Simulation summary

rev-vdW-DF2//r²SCAN+rVV10 gives the reaction Hf* + 4 F* + 3 Hhfac(g) → Hf vacancy + HfF(hfac)3(g) + 3 HF(g) at a top Hf atom (originally bonded to 6 F; already out on the surface, 6.3 Å from its lattice site) on fluorinated (-111)-oriented slab of monoclinic HfO2 with 18.3 × 10¹⁴ fluorine atoms per cm² (in a rebuilt form of the surface, 1.31 nm² cell) (remark: r2SCAN+rVV10 missed its lab check on which materials etch; the surface has many rebuilt forms, and lower ones may exist; the surface is metastable, as it has a lower form) a net reaction energy per atom removed of 1.76 eV.